Crystal; Case; Functional; Remark; Electronic dielectric constant along a; High-frequency dielectric constant along b; cc component of the high-frequency dielectric tensor ε_∞
periodic (111) heterostructure of alternating SrTiO3 and SrSnO3 perovskite layers; cation planes per layer: 3/1, stress: 0, space group: C2/m, axes: pseudocubic, a ≤ b ≤ c; PBEsol; "the same calculation in PBEsol on the r2SCAN+rVV10 structure missed its lab check; its symmetry isn't settled"; 5.60; 5.60; 5.60
rocksalt MgO with 4 Mg replaced by Ca in a supercell of 16 formula units; single SQS, zero stress, space group P1, pseudocubic axes with a ≤ b ≤ c; LDA; the same calculation in PBEsol on the r2SCAN+rVV10 structure missed its lab check; 3.40; 3.40; 3.43
periodic (001) heterostructure of alternating SrTiO3 and LaAlO3 perovskite layers; alternating 1 and 1 cation layers, zero stress, space group P4bm, pseudocubic axes with a ≤ b; LDA; the same calculation in PBEsol on the r2SCAN+rVV10 structure missed its lab check; 5.40; 5.40; 5.24
rutile TiO2 with 1 Si for Ti in 8 formula units; (110) film at -2% biaxial strain, space group C2/m, the ideal rutile cell's axes a ≤ b; LDA; "the same calculation in PBEsol on the r2SCAN+rVV10 structure missed its lab check; for one orientation of the dopants"; 6.48; 6.48; 7.76
NaCl-type MgO–CaO superlattice with (001) orientation; alternating 3 and 1 cation layers, zero stress, space group P4/mmm, pseudocubic axes with a ≤ b; PBEsol on r²SCAN+rVV10 geometries; this method missed its lab check; 3.51; 3.51; 3.39
anatase TiO2 with 4 Sc for Ti and 2 O vacancies in 8 formula units; lowest arrangement found, stress-free, space group C2/m, the ideal anatase cell's axes a ≤ b; PBEsol; "the same calculation in PBEsol on the r2SCAN+rVV10 structure missed its lab check; the anatase cell is partly reconstructed"; 4.50; 4.67; 4.80
perovskite modification of NaTaO3; (001) film, +1% epitaxial strain, P21/m structure, pseudocubic cell with a ≤ b; PBEsol on r²SCAN+rVV10 geometries; this method missed its lab check; 5.30; 5.29; 5.25
Ruddlesden-Popper phase Sr5Ti4O13; (001) film at +1% biaxial strain, space group Cmc21, the ideal Ruddlesden-Popper cell's axes a ≤ b; PBEsol; "the same calculation in PBEsol on the r2SCAN+rVV10 structure missed its lab check; its symmetry isn't settled"; 5.69; 5.69; 5.63
Ruddlesden-Popper Sr3Ti2O7 with 2 Pb for Sr in 2 formula units; lowest arrangement found, stress-free, space group P-1, the ideal Ruddlesden-Popper cell's axes a ≤ b; LDA; the same calculation in PBEsol on the r2SCAN+rVV10 structure missed its lab check; 6.50; 6.36; 6.17
periodic (111) heterostructure of alternating SrTiO3 and SrSnO3 perovskite layers; cation planes per layer: 1/1, stress: 0, space group: P21/c, axes: pseudocubic, a ≤ b ≤ c; PBEsol; the same calculation in PBEsol on the r2SCAN+rVV10 structure missed its lab check; 5.01; 5.03; 5.03
Ruddlesden-Popper Sr4Ti3O10; (001) film at -1% biaxial strain, space group Cmce, the ideal Ruddlesden-Popper cell's axes a ≤ b; PBEsol; the same calculation in PBEsol on the r2SCAN+rVV10 structure missed its lab check; 5.77; 5.77; 5.48
aluminum- and vanadium-doped TiO2 anatase (1 Al and 1 V in place of titanium in 8 formula units); minimum-energy configuration among those examined, no residual stress, sp. gr. P-42m, anatase parent-cell axes (a ≤ b); LDA; the same calculation in PBEsol on the r2SCAN+rVV10 structure missed its lab check; 6.78; 6.78; 6.45